DFT results

O vacancy plus S close to the interface between monoclinic-phase HfO₂(001) and amorphous SiO₂, m-HfO₂ side of interface 1, defect-interface separation 0.2 Å
functional: HSE06 hybrid DFT
remark: one site in one model; the defect moves or rebonds away from this site; includes a wider rearrangement of the stack; not checked against measurements
binding energy (positive if bound) relative to a free S atom (charge +2 before and after): 0.75 eV
binding energy (positive if bound) relative to a free S atom (charge +1 before and after): 4.18 eV
binding energy (positive if bound) relative to a free S atom (Fermi level at the VBM of monoclinic HfO2): 0.75 eV